Computed values

## RuZnSn4 (I4/mcm), Mn substituting for Ru, 1 in 4
r2SCAN results
energy of substitution: 1.49 eV

## tetragonal rutile VO₂
PBEsol+SOC results
near-Fermi-level density of states (DOS, window half-width ≈ 0.4 eV): 0.564 states/eV per atom
maximum site-projected spin moment: 1.030 μB
maximum absolute m_orb over all atomic sites: 0.022 μB

## CoNi₃Ge₂Si₂ (Amm2), Ir at the Co position (Ir_Co), 1 in 4
N12 results
energy of substitution: 0.17 eV

## CaSnF₆ (Fm-3m)
r2SCAN results
volume per atom: 18.8 Å³ per atom